First-principles data

| crystal | space group | system | functional | result | lab value |
|---|---|---|---|---|---|
| Pt2TeSe4 | P21/m | - | r2SCAN+rVV10 | crystal density 9.04 g/cm3; energy relative to competing phases 50 meV/atom; crystal binding energy relative to isolated atoms 3.98 eV/atom; electronic density of states at the Fermi level N(EF) 0.24 per eV per atom | - |
| Ca₂SbF₂ | No. 139 | no spin | r2SCAN | crystal density 4.07 g/cm3; crystal binding energy relative to isolated atoms 4.67 eV/atom; electronic density of states at the Fermi level N(EF) 0.128 per eV per atom | - |
| Ti₃Ta₂N₄ | No. 164 | - | r2SCAN | crystal density 9.62 g/cm3; energy relative to competing phases 30 meV/atom; electronic density of states at the Fermi level N(EF) 0.42 per eV per atom | - |
| Sc2GaB2 | Cmmm | - | r2SCAN | crystal density 4.53 g/cm3; energy relative to competing phases 85 meV/atom; crystal binding energy relative to isolated atoms 5.39 eV/atom; electronic density of states at the Fermi level N(EF) 0.28 per eV per atom | - |
| Ga₃S₇ | No. 4 | - | r2SCAN+rVV10 | crystal density 3.00 g/cm3; energy relative to competing phases 42 meV/atom; crystal binding energy relative to isolated atoms 3.63 eV/atom | - |
| half-Heusler TiRhSb | No. 216 | - | r2SCAN | crystal density 7.96 g/cm3; energy relative to competing phases -271 meV/atom; crystal binding energy relative to isolated atoms 5.16 eV/atom | - |
| triclinic WO3 | P-1 | - | r2SCAN | crystal density 7.19 g/cm3; energy relative to competing phases -49 meV/atom; crystal binding energy relative to isolated atoms 6.44 eV/atom | density = 7.16 g/cm³ (triclinic), cohesive energy = 6.3084 eV per atom (triclinic, 0 K) |
| TeSeO | No. 4 | - | r2SCAN+rVV10 | crystal density 5.19 g/cm3; energy relative to competing phases 44 meV/atom; crystal binding energy relative to isolated atoms 3.21 eV/atom | - |